Computed values

| Compound | Space group | Case | Functional | Remark | Result |
|---|---|---|---|---|---|
| Sc3GaO | P6_3/mmc | (10-10) slab, 10.5 Å slab | r²SCAN | - | mean density of states in a window of roughly ±0.2 eV centred on E_F 0.971 states/eV per atom |
| Ru3Ir2NiAl2 | - | (110)-oriented slab, approximately 8 Å thick, indexed in the ordered unit cell, with Cu on the outermost Al sites | PBEsol | - | mean density of states in a window of roughly ±0.2 eV centred on E_F 1.041 states/eV per atom |
| Ti2NbGe6 | C222 | - | HSE06 | - | mean density of states in a window of roughly ±0.2 eV centred on E_F 0.275 states/eV per atom |
| Rh4Pt5 | - | (110)-oriented slab, roughly 12 Å in thickness, corresponding to a {100} face of the cubic parent | PBEsol | - | mean density of states in a window of roughly ±0.2 eV centred on E_F 1.878 states/eV per atom |
| WSi | P4/nmm | (100) surface, 11.0 Å film | PBEsol | - | mean density of states in a window of roughly ±0.2 eV centred on E_F 0.508 states/eV per atom |
| Y4Ru2Ag | R-3m | (10-11) slab, 8.2 Å slab | optB88-vdW | - | mean density of states in a window of roughly ±0.2 eV centred on E_F 0.795 states/eV per atom |
| LuAu3 | - | (100)-oriented slab, thickness ≈ 7 Å, Ag substituted for the outermost Au | PBEsol | - | mean density of states in a window of roughly ±0.2 eV centred on E_F 0.370 states/eV per atom |
| CrNi2 | I4/mmm | - | r²SCAN+rVV10 | - | mean density of states in a window of roughly ±0.2 eV centred on E_F 1.097 states/eV per atom; average band velocity magnitude at E_F 2.970 10⁵ m/s |
| Mg13Mn | C2/m | (1 0 0) slab, 12.3 Å slab | PBEsol | not the ground state | mean density of states in a window of roughly ±0.2 eV centred on E_F 0.571 states/eV per atom; largest on-site spin moment 3.396 μB |
| Ta4WMo | - | (110) film, about 9 Å thick, with Cr for the outermost W | HSE06 | - | mean density of states in a window of roughly ±0.2 eV centred on E_F 0.605 states/eV per atom; spin polarisation in the vicinity of the Fermi level -5.89 % |
| SnGe3C2 | P3m1 | (11-20) slab, 7.2 Å slab | HSE06 | - | mean density of states in a window of roughly ±0.2 eV centred on E_F 0.166 states/eV per atom |
| Sr2TcO4 | I4/mmm | - | HSE06 | - | mean density of states in a window of roughly ±0.2 eV centred on E_F 0.184 states/eV per atom |
| ZrTaSn2Se8 | P2/m | ultrathin sheet, number of layers: 2 | r²SCAN+D3(BJ) | doubtful: the cells may differ in a second way, such as a distortion that only some of them made, so their differences needn't come from the stated change | mean density of states in a window of roughly ±0.2 eV centred on E_F 0.150 states/eV per atom |
| PtPdTe3S | P3m1 | - | rev-vdW-DF2 | doubtful: the average over energy may be far from the value at the Fermi level itself, and can even change the other way | mean density of states in a window of roughly ±0.2 eV centred on E_F 0.506 states/eV per atom |
| CoPtSi2 | P2_1 | (0 0 1) slab, 14.1 Å slab | r²SCAN | - | mean density of states in a window of roughly ±0.2 eV centred on E_F 0.304 states/eV per atom |
| PtCuAl | - | (110)-oriented slab, ≈8-Å-thick layer | HSE06 | - | mean density of states in a window of roughly ±0.2 eV centred on E_F 0.267 states/eV per atom |
| WMo4Si3 | I4/mcm | (1 0 1) slab, 4.4 Å slab | MVS | - | mean density of states in a window of roughly ±0.2 eV centred on E_F 0.721 states/eV per atom |
| Y3PtZn3Si2 | P-62m | - | MS1 | - | mean density of states in a window of roughly ±0.2 eV centred on E_F 0.385 states/eV per atom |
| TiV2C2 | R-3m | (11-20) surface, 7.3 Å film | r²SCAN | - | mean density of states in a window of roughly ±0.2 eV centred on E_F 0.586 states/eV per atom |
| BaYAg2 | P4/mmm | (1 1 0) slab, 8.0 Å slab | LDA | - | mean density of states in a window of roughly ±0.2 eV centred on E_F 1.003 states/eV per atom |
| Hf2Te | C2/m | (100) surface, 22.6 Å film | SOGGA | - | mean density of states in a window of roughly ±0.2 eV centred on E_F 0.753 states/eV per atom |
| AuBi2F12 | P-1 | ultrathin sheet, 1L | r²SCAN+D3(BJ) | - | mean density of states in a window of roughly ±0.2 eV centred on E_F 0.243 states/eV per atom |
| Ca5Mg | P4/mmm | (1 1 0) slab, 11.1 Å slab | HSE06 | doubtful | mean density of states in a window of roughly ±0.2 eV centred on E_F 0.779 states/eV per atom |
| TaAu5 | C2/m | - | r²SCAN | - | mean density of states in a window of roughly ±0.2 eV centred on E_F 0.426 states/eV per atom |